Simulation summary

- orthorhombic FeCo₃B₂ [Fmm2, #42]: r2SCAN density of states within about 0.4 eV of the Fermi energy 0.551 states/eV per atom, spin polarisation of the electronic states near the Fermi level -56.49 %, maximum local spin moment 2.633 μB
- triclinic HfTiSi₄ [P1̄, #2], point defect Oᵢ[0], 36-atom cell: r2SCAN density of states within about 0.4 eV of the Fermi energy 0.268 states/eV per atom
- inverse perovskite Sc₃AlC: vdW-DF-C09 density of states within about 0.4 eV of the Fermi energy 0.362 states/eV per atom
- hexagonal NbMoS₄ [P6̄m2, #187], point defect Ta_Nb, under +3% of biaxial strain in the (0001) plane, 1 in 4: GFN1-xTB (tight binding) density of states within about 0.4 eV of the Fermi energy 0.467 states/eV per atom
- 3R-Ta2CS2 [R-3m]: PBE+D3(BJ) density of states within about 0.4 eV of the Fermi energy 0.252 states/eV per atom
- trigonal Si₄Ge₃Sn [P3m1, #156], point defect As_Sn, 1 in 4: r2SCAN density of states within about 0.4 eV of the Fermi energy 0.130 states/eV per atom
- W3MoGe2Si6 [Imm2]: r2SCAN density of states within about 0.4 eV of the Fermi energy 0.114 states/eV per atom
- cubic Ta₄Co₂N [Fd3̄m, #227], point defect Cᵢ[0], 28-atom cell: PBE density of states within about 0.4 eV of the Fermi energy 0.881 states/eV per atom, spin polarisation of the electronic states near the Fermi level -4.61 %, total magnetic moment per cell 3.758 μB, maximum local spin moment 0.653 μB
- trigonal SnSi₂ [P3m1, #156], point defect Si_Sn[0] (site 2 of 4), 36-atom cell: r2SCAN density of states within about 0.4 eV of the Fermi energy 0.063 states/eV per atom
- orthorhombic TiMoSi [Ima2, #46]: PBE+rVV10L density of states within about 0.4 eV of the Fermi energy 0.766 states/eV per atom
- orthorhombic gold [Cmcm, #63], point defect Ag_Au, under +0.8% of biaxial strain in the (11-20) plane, 12.5% Ag: WC+SOC (remark: doubtful) density of states within about 0.4 eV of the Fermi energy 0.314 states/eV per atom
- hexagonal WMoN₂ [P6₃/mmc, #194], under +0.75% of biaxial strain in the (0001) plane (on the ordered crystal's own axes): PBE density of states within about 0.4 eV of the Fermi energy 0.426 states/eV per atom